Crystal	Symmetry	System	Theory	Calculated Eg [eV]
Pt4AgPdSi2	Cm, monoclinic	-	HSE06 hybrid DFT	0.00
KFeAlH6	P312, trigonal	-	HSEsol	3.38
PbSnTe2	Amm2, orthorhombic	-	DFT-LDA	0.20
Ti2Pd2GaSb	Ama2	-	HSE06 hybrid DFT	0.87
Ga2Al3B3As8	P-6m2, hexagonal	-	HSE06+D3(BJ)	0.00
SbPbF7	P-1, triclinic	at p = 4 GPa	HSE06 hybrid DFT	5.29
LiZn2GaS4	I-42m, tetragonal	(100)-plane biaxial strain: -1.6%	B1WC	3.58
In3Ga3Al4P6Sb4	Cm, monoclinic	-	DFT (PBEsol)	0.00
PdAl6	P4/mmm, tetragonal	-	HSE06 hybrid DFT	0.00
La4AsPTe2	Pmm2, orthorhombic	(001)-plane biaxial strain: -3%	r²SCAN+SOC	0.00
HfGe3O8	P2	-	PBEsol0	5.36
K3Ag3SbAs	R3m, rhombohedral	-	GW (G₀W₀@HSE06)	2.05